PBE+D3 run on Cd₂SeTe(112̄0) surface (P3m1), 4.5 Å thick layer finished: electron affinity (EA) = 3.59 eV
PBE run on CoWP (Pnma), (010) surface, 5.6 Å film finished: γ_surf = 2.43 J m-2
PET-OMat-S (machine-learned potential) run on In₃Ga₂P₃As₂ (R3m) (remark: without LO-TO splitting) finished: ω_max(Γ) = 347 1/cm
optB88-vdW run on RuC₂(100) surface (Pmmn), 5.1 Å thick layer (remark: doubtful: the cells may differ in a second way, such as a distortion that only some of them made, so their differences needn't come from the stated change) finished: average DOS within approximately ±0.2 eV of the Fermi level = 0.698 states/eV per atom
r²SCAN run on MgZn5Se6 (Pmm2), neutral Zn vacancy (site 1 of 3), 24-atom cell finished: average outward relaxation of the first-neighbor shell around the defect = -0.038 Å, largest displacement magnitude among host-lattice atoms = 0.133 Å
PBE run on FeCoSi (P3̄m1), Ga-on-Fe substitution (GaFe) (site 2 of 2), ε_biaxial = -1.2%, strain plane (0001) in the ordered-cell basis, Ga doping level 16.7% finished: average bond length at the dopant site (14 nearest neighbors) = 2.579 Å, change in average atomic volume = 0.294 %
PBE run on Ge2BiSbSe5 (Cm) finished: average electron effective mass = 0.20 m_0
r²SCAN run on Ge₄SSe₃ (Pmc2₁), two-dimensional structure, 1 monolayer finished: VBM depth below vacuum = 4.70 eV
r²SCAN run on δ-AuSn(101̄0) surface (P6₃/mmc), 15.0 Å thick layer (remark: doubtful: it includes the strain energy of another functional's geometry) finished: γ_surf = 0.62 J m-2
r2SCAN+D3(BJ) run on InSb (Pmmn) finished: computed electronic band gap = 0.00 eV; vs experiment: InSb (sphalerite, F-43m): band gap = 0.17 eV (300 K, direct)
PBEsol run on NbMo(100) surface (Cmmm), 11.3 Å thick layer finished: computed electronic band gap = 0.00 eV
HSE06@PBE run on cubic BN(110) surface, 6.4 Å thick layer finished: VBM depth below vacuum = 7.53 eV